DFT results

| Formula | System | Theory | Remark | Result |
|---|---|---|---|---|
| SiH3OC(CH3)(CHC(CH3)(O))* → acac* + SiH3* on the Ru/Si-terminated (110) surface of CsCl-type RuSi | acac: acetylacetonate | rev-vdW-DF2 | it probably has a faster way to split | d_TS(O-Si), breaking bond 2.58 Å; imaginary frequency of the transition state (magnitude, rigid slab) 71 cm⁻¹; net Bader charge on the adsorbate in the activated complex -1.24 e; ΔZPE‡ (forward) -0.06 eV |
| gas-phase reaction HfCl4(py) → HfCl4 + pyridine | py: pyridine | CCSD(T)//PBE0-D3(BJ) | not checked against measurements | bond strength as the dissociation enthalpy at T = 298 K 98.6 kJ mol⁻¹ |